r²SCAN run on LiYNiSi [No. 216], cell parameters taken from LiYPdSi finished: mean distance to the nearest neighbour = 2.787 Å, mean distance from the Ni site to its 8 nearest neighbours = 2.787 Å
GGA-PBEsol run on Ti₂V₃CN₄ [No. 187], cell parameters taken from Ti₂Nb₃CN₄ finished: mean distance to the nearest neighbour = 2.159 Å, mean distance from the V site to its 6 nearest neighbours = 2.159 Å
r²SCAN run on ScZrCu₂Ga₂ [No. 187], cell parameters taken from YZrCu₂Ga₂ finished: mean distance to the nearest neighbour = 2.612 Å, mean distance from the Sc site to its 14 nearest neighbours = 3.123 Å
r2SCAN+rVV10 run on SnGe3S4 [Pm], +2.4% biaxial strain in the (001) plane, other dimensions held finished: mean distance to the nearest neighbour = 2.458 Å, shortest distance from Sn to its first shell of neighbours = 2.620 Å, longest distance from Sn to its first shell of neighbours = 2.641 Å
r²SCAN run on HfMnAu₄ [No. 12], under +3% shear between [010] and [100] finished: mean distance to the nearest neighbour = 2.804 Å, shortest distance from Mn to its first shell of neighbours = 2.781 Å, longest distance from Mn to its first shell of neighbours = 2.943 Å
r²SCAN run on TiMo₂Ru [No. 71], cell parameters taken from TiV₂Ru finished: mean distance to the nearest neighbour = 2.562 Å, mean distance from the Mo site to its 14 nearest neighbours = 2.800 Å
r²SCAN run on La₂AlSi₂ [No. 71], cell parameters taken from La₂InSi₂ finished: mean distance to the nearest neighbour = 2.855 Å, mean distance from the Al site to its 4 nearest neighbours = 2.866 Å
r²SCAN run on La₂RhCuC [No. 123], cell parameters taken from La₂RhAuC finished: mean distance to the nearest neighbour = 2.507 Å, mean distance from the Cu site to its 8 nearest neighbours = 3.305 Å
GGA-PBEsol run on Y₂Ni₂Al [No. 71], cell parameters taken from Er₂Ni₂Al finished: mean distance to the nearest neighbour = 2.616 Å, mean distance from the Y site to its 15 nearest neighbours = 3.136 Å
r²SCAN run on rutile GeO2 [P42/mnm], +1.6% uniaxial strain along [001], other dimensions held finished: mean distance to the nearest neighbour = 1.898 Å, shortest distance from Ge to its first shell of neighbours = 1.898 Å, longest distance from Ge to its first shell of neighbours = 1.910 Å
r2SCAN+rVV10 run on Ge₃O₄ [No. 14], under uniaxial strain of +1.5% in the [001] direction, other dimensions fixed finished: mean distance to the nearest neighbour = 1.888 Å, shortest distance from Ge to its first shell of neighbours = 1.880 Å, longest distance from Ge to its first shell of neighbours = 1.938 Å
r²SCAN run on Zr₂CoNi [No. 11], under biaxial strain of +1% in the (001) plane, other dimensions fixed finished: mean distance to the nearest neighbour = 2.644 Å, shortest distance from Co to its first shell of neighbours = 2.634 Å, longest distance from Co to its first shell of neighbours = 2.813 Å
r²SCAN run on ordered In₀.₅Ga₀.₅N [No. 122], under biaxial strain of +1% in the (001) plane, other dimensions fixed finished: mean distance to the nearest neighbour = 2.025 Å, shortest distance from Ga to its first shell of neighbours = 1.974 Å, longest distance from Ga to its first shell of neighbours = 1.974 Å
r2SCAN+D3(BJ) run on BiHBr2 [P63/mmc], on the lattice of YHBr2 finished: mean distance to the nearest neighbour = 2.602 Å, mean distance from the Bi site to its 3 nearest neighbours = 2.203 Å
HSE run on FrOsF₆ [No. 166], under biaxial strain of +2% in the (101̄0) plane, other dimensions fixed finished: mean distance to the nearest neighbour = 2.055 Å, shortest distance from F to its first shell of neighbours = 1.881 Å, longest distance from F to its first shell of neighbours = 1.881 Å
r²SCAN run on TiIrRhPt [No. 47], under uniaxial strain of +3% in the [100] direction, other dimensions fixed finished: mean distance to the nearest neighbour = 2.745 Å, shortest distance from Pt to its first shell of neighbours = 2.745 Å, longest distance from Pt to its first shell of neighbours = 2.766 Å
r²SCAN run on Ca₃Ta₂O₈ [No. 12] (remark: doubtful: two programs disagree under PBEsol) finished: mean distance to the nearest neighbour = 1.945 Å, lattice constant a = 10.44 Å, lattice constant b = 5.918 Å, lattice constant c = 6.686 Å, β of the conventional cell = 113.2 °, mean distance from the Ta site to its 4 nearest neighbours = 1.852 Å
r²SCAN run on LaMgPd₂Zn [No. 119], cell parameters taken from SrMgPd₂Zn finished: mean distance to the nearest neighbour = 2.758 Å, mean distance from the La site to its 16 nearest neighbours = 3.432 Å
r²SCAN run on LaPtAl₄Ge₂ [No. 166], cell parameters taken from LaNiAl₄Ge₂ finished: mean distance to the nearest neighbour = 2.581 Å, mean distance from the Pt site to its 8 nearest neighbours = 2.503 Å
r²SCAN run on Sr₂CdO₃ [No. 164], cell parameters taken from Ca₂CdO₃ finished: mean distance to the nearest neighbour = 2.368 Å, mean distance from the Sr site to its 6 nearest neighbours = 2.426 Å
GGA-PBEsol run on mercuric sulfide [No. 59], cell parameters taken from HgSe finished: mean distance to the nearest neighbour = 2.567 Å, mean distance from the S site to its 4 nearest neighbours = 2.663 Å
r²SCAN run on elemental silver, under biaxial strain of +1.5% in the (110) plane, other dimensions fixed finished: mean distance to the nearest neighbour = 2.902 Å, shortest distance from Ag to its first shell of neighbours = 2.902 Å, longest distance from Ag to its first shell of neighbours = 2.946 Å
r²SCAN run on polar orthorhombic hafnium dioxide [No. 29], under +2.4% shear between [100] and [010] finished: mean distance to the nearest neighbour = 2.059 Å, shortest distance from Hf to its first shell of neighbours = 2.024 Å, longest distance from Hf to its first shell of neighbours = 2.258 Å
r²SCAN run on ZnIr₂S₄ [No. 227], cell parameters taken from ZnIr₂Se₄ finished: mean distance to the nearest neighbour = 2.472 Å, mean distance from the S site to its 4 nearest neighbours = 2.488 Å